Calculated properties

1. bare Mo(110), MoO2Cl2 adsorbed on a full inhibitor layer of (dimethylamino)dimethyl(3,3,3-trifluoropropyl)silane (bound by SiMe2(C2H4CF3)(NMe2) → SiC7H15NF3* + ½ H2; 2.0 per nm²), 1.54 nm² cell: transition-state theory on optB88-vdW//r²SCAN+rVV10 (remark: not checked against measurements; the adsorbed precursor is ionized, so this holds only at about one per cell; with estimated vibrations) Arrhenius activation energy of molecular desorption (400 °C) 0.79 eV, log10 of the rate constant of molecular desorption in s⁻¹ (250 °C) 8.8, log10 of the rate constant of molecular desorption in s⁻¹ (400 °C) 10.6, log10 of the rate constant of molecular desorption in s⁻¹ (550 °C) 11.6
2. bare TiN(100), MoCl5 adsorbed on a full inhibitor layer of 1,3-diisopropylimidazol-2-ylidene (bound by IiPr → C9H15N2* + ½ H2; 1.7 per nm²), 1.78 nm² cell: transition-state theory on optB88-vdW//r²SCAN+rVV10 (remark: not checked against measurements; its electronic state is in doubt; with estimated vibrations) Arrhenius activation energy of molecular desorption (400 °C) 3.61 eV, log10 of the rate constant of molecular desorption in s⁻¹ (250 °C) -16.1, log10 of the rate constant of molecular desorption in s⁻¹ (400 °C) -8.3, log10 of the rate constant of molecular desorption in s⁻¹ (550 °C) -3.4
3. OCH3-covered SiO2(101) in the α-cristobalite phase with an areal density of 4.9 OCH3/nm², reaction MoOCl4 → MoOCl4* (with its Mo=O added across a bond of the surface's Si, which opens), 1.63 nm² surface unit cell: optB88-vdW//r²SCAN+rVV10 (remark: not checked against measurements) reaction energy (from the separated reactants to the adsorbed products) 0.81 eV
4. bare Cu(111) slab, reaction HfCl4 → HfCl3* + Cl* at a full inhibitor layer of 1,2-ethanedithiol (bound by ethanedithiol → C2H5S2* + ½ H2; 6.1 per nm²), less one molecule per cell,, 1.48 nm² surface unit cell: r²SCAN+rVV10 (remark: a surface atom is drawn up, over an unknown barrier; an unconfirmed saddle; the reference layer relaxed to a lower form) Bader charge of the reacting Cu atom at the transition state 0.56 e, Bader charge of the reacting Hf atom at the transition state 2.38 e, Bader charge of the reacting Cl atom at the transition state -0.68 e
5. amorphous HfO2 with 6.7 OH per 100 Å² of surface, H2O adsorbed on a full inhibitor layer of CF3COOH (bound by CF3COOH + OH* → C2O2F3* + H2O; 4.2 per nm²), 1.19 nm² surface unit cell: transition-state theory on HSE06-D3(BJ)//r²SCAN+rVV10 (remark: r2SCAN+rVV10 missed its lab check on layers' densities and losses; one patch of a glass that a learned potential made) Arrhenius activation energy of molecular desorption (250 °C) 1.02 eV, log10 of the rate constant of molecular desorption in s⁻¹ (150 °C) 4.4, log10 of the rate constant of molecular desorption in s⁻¹ (250 °C) 6.7, log10 of the rate constant of molecular desorption in s⁻¹ (350 °C) 8.3, log10 of the rate constant of molecular desorption in s⁻¹ (450 °C) 9.4
6. amorphous MoO3 slab with a surface OH density of 4.1 per nm², modeling the native oxide on molybdenum, reaction Ru(tmm)(CO)3 → Ru(tmm)(CO)2* + CO (Ru(tmm)(CO)3 = tricarbonyl(trimethylenemethane)ruthenium) at a full inhibitor layer of butanethiol (bound by BuSH + OH* → C4H9S* + H2O; 4.1 per nm²), 1.46 nm² supercell, gas pressure 10 Pa: transition-state theory on optB88-vdW//r²SCAN+rVV10 (remark: not checked against measurements; an unconfirmed saddle; one patch of a glass that a learned potential made; the separated products may be too high; with estimated vibrations) log10 of the net rate per site in s⁻¹, ignoring competing reactions (150 °C) -20.6, log10 of the net rate per site in s⁻¹, ignoring competing reactions (250 °C) -16.6, log10 of the net rate per site in s⁻¹, ignoring competing reactions (350 °C) -13.8
7. a-Si3N4 (F: 4.3 nm⁻², NH: 4.3 nm⁻²), reaction N-H* + Hf(MeCp)2Me(OMe) → N-Hf(MeCp)2Me* + MeOH (Hf(MeCp)2Me(OMe) = methoxo(methyl)bis(methylcyclopentadienyl)hafnium), 1.16 nm² surface unit cell: r²SCAN+rVV10 (remark: this method missed its lab check on barriers; its edge-sharing tetrahedra may be unusually reactive; one patch of a glass that a learned potential made; the slab has a lower form) activation barrier (from the adsorbed state) 1.22 eV, transition-state energy (relative to the separated reactants) 0.19 eV
8. (0001) face of ruthenium with atomic oxygen adsorbed in one of every four hcp hollows (2×2 periodicity), reaction MoCl5 → MoCl4* + Cl* at a full inhibitor layer of (dimethylamino)trimethylsilane (bound by SiMe3(NMe2) → SiC3H9* + C2H6N*; 1.1 per nm²), less one molecule per cell,, 1.76 nm² surface unit cell: r²SCAN+rVV10 (remark: not checked against measurements; other bonds change too) reaction energy (from the separated reactants to the adsorbed products) -5.07 eV
9. silicon (100) surface, 2×1 dimer reconstruction, with one chlorine atom on each dimer atom, reaction Mo(PhEt)2 → Mo(PhEt)* + PhEt (Mo(PhEt)2 = bis(ethylbenzene)molybdenum), 1.18 nm² supercell, gas pressure 10 Pa: transition-state theory on optB88-vdW//r²SCAN+rVV10 (remark: r2SCAN+rVV10 missed its lab check on sticking probabilities; a lower path may exist; a structure isn't fully relaxed; from a constrained structure, not a true saddle; its electronic state is in doubt; with estimated vibrations) log10 of the reaction probability per collision (250 °C) -15.7
10. Si(100)-(2×1) with H-Si-Si-H dimers versus OH-terminated amorphous SiO2 (4.1 groups/nm²), initial uptake of bis(acetylacetonato)dicarbonylruthenium with no inhibitor, at 10 Pa precursor: transition-state theory on optB88-vdW//r²SCAN+rVV10 (no better than guessing on published processes) (remark: r2SCAN+rVV10 missed its lab check on sticking probabilities; first steps on ideal surfaces, not a film's selectivity; one patch of a glass that a learned potential made; the limits are for a further step that takes 1 s or no time; the slab has a lower form; this approach missed its lab check on selectivity; uptake on H-terminated Si may be too low; uptake on SiO2 is rough) lower limit of log10 of the uptake rate on H-terminated Si over that on SiO2 (150 °C) -14.7, upper limit of log10 of the uptake rate on H-terminated Si over that on SiO2 (150 °C) -7.1
11. 4H-SiC(0001), with one H on each top Si atom, (1-ethyl-1,4-cyclohexadiene)(ethylbenzene)ruthenium adsorbed, 0.98 nm² cell, gas at 10 Pa: transition-state theory on r²SCAN+rVV10 (remark: not checked against measurements; crowded by its periodic images; on the hexagonally stacked one of this polytype's two terraces) log10 of the equilibrium fractional coverage by the intact molecule, ignoring reactions (250 °C) -7.7
12. bare W(110) slab, reaction SiH3(NiPr2) → SiH3* + NiPr2* (SiH3(NiPr2) = (diisopropylamino)silane) at a full inhibitor layer of butanethiol (bound by BuSH → C4H9S* + ½ H2; 6.1 per nm²), 1.48 nm² supercell, gas pressure 10 Pa: transition-state theory on r²SCAN+rVV10 (remark: not checked against measurements; from a constrained structure, not a true saddle; the inhibitors move aside, over an unknown barrier; with estimated vibrations) log10 of the prefactor of the reaction from the adsorbed state in s⁻¹ (250 °C) 12.0, log10 of the rate constant of the reaction from the adsorbed state in s⁻¹ (250 °C) -53.2
13. bare Co(0001), reaction Ru(tmm)(CO)3 → C7H5O3Ru* + H* (by C-H scission; Ru(tmm)(CO)3 = tricarbonyl(trimethylenemethane)ruthenium) at a full inhibitor layer of ethanol (bound by EtOH → C2H5O* + ½ H2; 5.4 per nm²), less one molecule per cell,, 1.47 nm² cell, gas at 10 Pa: transition-state theory on r²SCAN+rVV10 (remark: not checked against measurements; from a constrained structure, not a true saddle; the inhibitors move aside, over an unknown barrier; the reference layer relaxed to a lower form; the top may be a constrained point on the way into the layer; with estimated vibrations) log10 of the prefactor of the reaction from the adsorbed state in s⁻¹ (250 °C) 12.8, log10 of the rate constant of the reaction from the adsorbed state in s⁻¹ (250 °C) 4.3, log10 of the reverse rate constant in s⁻¹ (250 °C) 10.6, log10 of the reaction probability per collision (250 °C) -9.3
14. amorphous WO3 with 4.1 OH per nm² (a model of tungsten's native oxide) on which MoO2Br2 has reacted with a surface O-H* to give O-MoO2Br* and HBr, reaction MoO2Br* + H2 → MoHOBr(OH)*, 1.46 nm² supercell, gas pressure 10 Pa: transition-state theory on r²SCAN+rVV10 (remark: not checked against measurements; one patch of a glass that a learned potential made; with estimated vibrations) log10 of the prefactor of the reaction from the adsorbed state in s⁻¹ (250 °C) 10.1, log10 of the rate constant of the reaction from the adsorbed state in s⁻¹ (250 °C) -3.2
15. bare Cu(111) vs. a-InGaZnO4 (6.9 OH/nm²), initial uptake of methoxo(methyl)bis(methylcyclopentadienyl)hafnium with no inhibitor, at 10 Pa precursor: transition-state theory on rev-vdW-DF2//r²SCAN+rVV10 (no better than guessing on published processes) (remark: this method missed its lab check on sticking probabilities; first steps on ideal surfaces, not a film's selectivity; one patch of a glass that a learned potential made; the limits are for a further step that takes 1 s or no time; the slab has a lower form; this approach missed its lab check on selectivity; uptake on Cu(111) may be too high) lower limit of log10 of the uptake rate on Cu(111) over that on InGaZnO4 (150 °C) -11.7, lower limit of log10 of the uptake rate on Cu(111) over that on InGaZnO4 (250 °C) -10.2, lower limit of log10 of the uptake rate on Cu(111) over that on InGaZnO4 (350 °C) -8.4, upper limit of log10 of the uptake rate on Cu(111) over that on InGaZnO4 (150 °C) -3.4, upper limit of log10 of the uptake rate on Cu(111) over that on InGaZnO4 (250 °C) -3.5, upper limit of log10 of the uptake rate on Cu(111) over that on InGaZnO4 (350 °C) -2.8
16. hydroxylated wz-ZnO(0001) slab with a bridging OH surface density of 5.6 nm⁻², bis(ethylcyclopentadienyl)ruthenium adsorbed, 1.08 nm² surface unit cell: transition-state theory on HSE06-D3(BJ)//r²SCAN+rVV10 (remark: not checked against measurements; the polar slab has an unscreened field) Arrhenius activation energy of molecular desorption (250 °C) 1.07 eV, log10 of the rate constant of molecular desorption in s⁻¹ (150 °C) 5.0, log10 of the rate constant of molecular desorption in s⁻¹ (250 °C) 7.4, log10 of the rate constant of molecular desorption in s⁻¹ (350 °C) 9.0, log10 of the rate constant of molecular desorption in s⁻¹ (450 °C) 10.2
17. hexagonal-phase La2O3(0001) hydroxylated to 10.0 OH groups/nm², reaction O-H* + HfCl4 → O-HfCl3* + HCl at a full inhibitor layer of aniline (bound by aniline + OH* → C6H6N* + H2O; 3.3 per nm²), less one molecule per cell,, 1.20 nm² supercell, gas pressure 10 Pa: transition-state theory on HSE06-D3(BJ)//r²SCAN+rVV10 (remark: not checked against measurements; from a constrained structure, not a true saddle; the slab has a lower form; the surface has many forms, and lower ones may exist; the true top may be higher; with estimated vibrations) log10 of the net rate per site in s⁻¹, ignoring competing reactions (150 °C) 4.2, log10 of the net rate per site in s⁻¹, ignoring competing reactions (250 °C) 4.1, log10 of the net rate per site in s⁻¹, ignoring competing reactions (350 °C) 4.1
18. bare Pt(111) slab, reaction C4H10O3P* + H2O → BuPO3H2 + OH* at a full inhibitor layer of butylphosphonic acid (bound by BuPO3H2 → PC4H10O3* + ½ H2; 4.8 per nm²), 1.67 nm² surface unit cell: r²SCAN+rVV10 Bader charge of the reacting Pt atom at the transition state 0.04 e, Bader charge of the reacting C atom at the transition state -0.20 e, Bader charge of the reacting O atom at the transition state -1.02 e, Bader charge of the reacting H atom at the transition state 0.30 e
19. Si0.5Ge0.5(100)-(2×1), with one H on each dimer atom, reaction Si-H* + MoO2Cl2 → Si-(MoO2Cl2·H)*, 1.22 nm² cell: optB88-vdW//r²SCAN+rVV10 (remark: r2SCAN+rVV10 missed its lab check on barriers; one random arrangement of the alloy) activation barrier (from the adsorbed state) 0.63 eV, transition-state energy (relative to the separated reactants) 0.09 eV
20. bare cubic-phase TaN(100) with a distortion, reaction Hf(OiPr)4 → C12H27HfO4* + H* (by C-H scission, on the surface's metal atoms; Hf(OiPr)4 = tetraisopropoxohafnium), 1.54 nm² supercell, gas pressure 10 Pa: transition-state theory on r²SCAN+rVV10 (remark: this method missed its lab check on sticking probabilities; a structure isn't fully relaxed; the ideal slab's distortion is peculiar to this cell) log10 of the net rate per site in s⁻¹, ignoring competing reactions (150 °C) -1.3, log10 of the net rate per site in s⁻¹, ignoring competing reactions (250 °C) 1.3, log10 of the net rate per site in s⁻¹, ignoring competing reactions (350 °C) 3.1, log10 of the net rate per site in s⁻¹, ignoring competing reactions (450 °C) 3.9